First-principles data

Task: estimate the DFT-r2SCAN result for the (100) surface of ZrTi5N4 in C2/m.
Answer: surface energy per unit area 1.7 J m-2

Task: estimate the DFT-PBEsol result for the AuHf (110) surface in P4/nmm, #129.
Answer: surface energy per unit area 1.7 J m-2

Task: estimate the r2SCAN+rVV10 result for the AuSe4S2Br2 (100) surface in P-1, #2.
Answer: surface energy per unit area 0.2 J m-2

Task: estimate the r2SCAN+U result for the (11-3) surface of Ba3MoO6 in P21/c.
Answer: surface energy per unit area 0.6 J m-2

Task: estimate the r2SCAN+rVV10 result for the Bi5Sn2Na4 (100) surface in P2/m, #10 (remark: perhaps lowered by a distortion).
Answer: surface energy per unit area 0.4 J m-2

Q: What does DFT-r2SCAN give for the Nb2HfC2 (001) surface in Immm, #71?
A: The surface energy per unit area is 2.9 J m-2.

Q: What does DFT-r2SCAN give for the VLiN2 (011) surface in Pna2_1, #33?
A: The surface energy per unit area is 1.2 J m-2.

Q: What does r2SCAN+rVV10 give for the fluorite-type radium fluoride (331) surface?
A: The surface energy per unit area is 0.5 J m-2.